First-principles data

With PBEsol, we obtain for HfN₂Nb (P4/mmm, no. 123) a density of electronic states g(E) within roughly 0.2 eV on either side of the Fermi level of 0.428 states/eV per atom.
Calculations on AlAuP₂Pt₁₀ (Pmmm, no. 47) with PBE yield a unit cell dimension a of 3.910 Å, a length of lattice vector b of 7.088 Å, a lattice parameter c of 7.901 Å, a density ρ of 16.96 g/cm^3, an average nearest-neighbor distance ⟨dNN⟩ of 2.519 Å and a smallest first-neighbour distance of gold of 2.866 Å.
With PBEsol, we obtain for Al₂GaN₃ (P3m1, no. 156) (ε_[0001] = +3%, uniaxial) a total (electronic + ionic) dielectric constant of 9.
Calculations on PdNi2ZnSb4 (P2/m) (+3% biaxial strain in the (100) plane) with MACE-MPA-0 (machine-learned potential) yield a ΔE vs. the undeformed cell of 16.05 meV atom⁻¹ and a mean in-plane stress σ∥ (positive = tensile) of 4.152 GPa.
With PBEsol, we obtain for AsNa₄PZn (R3m, no. 160) a formation energy per atom of -0.4 eV atom⁻¹.
With MACE-MPA-0 (machine-learned potential), we obtain for Ag₉AuGeIn (Pm, no. 6) a Voigt–Reuss–Hill shear modulus of 19.39 GPa, an E_VRH of 53.63 GPa, a Poisson's ratio (Voigt–Reuss–Hill average) of 0.383, a polycrystalline P-wave velocity of 3.164 km/s, a transverse sound velocity vt of the polycrystalline aggregate of 1.377 km/s and a Debye temperature from elastic constants of 175.6 K.
Calculations on O₄TiV (Pnc2, no. 30) (-3.6% equibiaxial strain in (100), other strain components zero) with PBEsol yield a net magnetic moment μ of 0.2 Bohr magnetons per atom.
Calculations on AsCaMn₂P (I4mm, no. 107) with MACE-MPA-0 (machine-learned potential) (remark: doubtful: it relaxed to a cell whose proportions differ from the given one's by over 8%) yield a C44 of 29.98 GPa, a Poisson's ratio (Voigt–Reuss–Hill average) of 0.283, a polycrystalline P-wave velocity of 4.571 km/s, a transverse sound velocity vt of the polycrystalline aggregate of 2.516 km/s and a Debye temperature from elastic constants of 326.1 K.